Computed values

According to LC-ωPBE, a Si dangling bond backed by two O and one Si near the SiO₂/Si(001) interface (model 2) (0.9 Å into the amorphous SiO2 from interface 1, total charge 0, reaction: Si• + HCl → Si-Cl + H) (remark: one path at one site in one model; not checked against measurements) has a reaction energy (final less initial state) of 0.12 eV.